Calculated properties

* Ag2Sn2Bi (P4/mbm): r²SCAN Fermi-level density of states 0.47 per eV per atom
* Sc₅MnIr₆ (No. 71): r²SCAN Fermi-level density of states 0.23 per eV per atom
* NbPt₁₂In₃ (No. 123): r²SCAN Fermi-level density of states 0.53 per eV per atom
* Y₃Ir₂Ge₂ (No. 57): r²SCAN Fermi-level density of states 0.49 per eV per atom
* Cu₂Zn₆Al (No. 12): r²SCAN Fermi-level density of states 0.23 per eV per atom
* InHf3N2 (P63/mmc): r²SCAN Fermi-level density of states 0.39 per eV per atom
* PdAgAu (No. 107): r²SCAN Fermi-level density of states 0.36 per eV per atom
* Pd₃Au₁₂In (No. 123): r²SCAN Fermi-level density of states 0.26 per eV per atom
* Sc₆MgZn₅ (No. 71): r²SCAN Fermi-level density of states 0.77 per eV per atom
* Mn₃Fe₂ (No. 166): r²SCAN Fermi-level density of states 0.74 per eV per atom
* MgPt9Ga2 (P4/mmm): r²SCAN Fermi-level density of states 0.72 per eV per atom
* Y₃Mg₃Ir₂Al (No. 189): r²SCAN Fermi-level density of states 0.53 per eV per atom
* Ag₃Zn₇Al₂ (No. 10): r²SCAN Fermi-level density of states 0.22 per eV per atom
* Mg₈IrZn₂ (No. 44): r²SCAN Fermi-level density of states 0.34 per eV per atom
* Zr₂Ni₃Ge (No. 194): r²SCAN Fermi-level density of states 0.77 per eV per atom
* La₃Mg₄Pt₄ (No. 71): r²SCAN Fermi-level density of states 0.54 per eV per atom
* MgPd₈Sb₂ (No. 71): r²SCAN Fermi-level density of states 0.29 per eV per atom
* LaY₆Se₈ (No. 225): r2SCAN+rVV10 Fermi-level density of states 0.34 per eV per atom
* Hf₄CoZn₃ (No. 123): r²SCAN Fermi-level density of states 0.67 per eV per atom
* La2SbTe (R-3m): r2SCAN+rVV10 Fermi-level density of states 0.45 per eV per atom
* SrRuPdSn₂ (No. 129): r²SCAN Fermi-level density of states 0.54 per eV per atom
* W₂FeB₂ (No. 127): r²SCAN Fermi-level density of states 0.35 per eV per atom
* Nb₅W₂Mo₅ (No. 12): r²SCAN Fermi-level density of states 0.51 per eV per atom
* Rh₃Bi₁₄ (No. 70): r2SCAN+rVV10 Fermi-level density of states 0.43 per eV per atom